monoclinic Pt5RuGe2Si (space group Pm, no. 6), -2% (100) biaxial strain by DFT-PBE => DOS near EF (about ±0.2 eV) 0.569 states/eV per atom, total energy per atom referenced to zero strain 6.507 meV/atom, mean biaxial stress (tension positive) -3.272 GPa
monoclinic ordered In0.5Ga0.25Al0.25N (space group Cm, no. 8), +2% (001) biaxial strain by HSE06@PBE => theoretical Eg 1.64 eV
monoclinic NiCuSe2S2 (space group P2/m, no. 10), under uniaxial strain of +1.5% in the [001] direction, other dimensions fixed by DFT-PBE => DOS near EF (about ±0.2 eV) 0.585 states/eV per atom
cubic perovskite PbTiO3 by r2SCAN+SOC => bulk modulus B0 197 GPa; vs expt.: PbTiO3 (P4mm): bulk modulus 81.56 GPa